First-principles data

| Formula | Symmetry | Case | Method | Result |
|---|---|---|---|---|
| LuGaB2O6 | R-3 | - | PBEsol | ε_s 12 |
| ZrNb | Pmm2 | on the lattice of TaNb | r2SCAN | density of states within about 0.2 eV of the Fermi energy 1.501 states/eV per atom |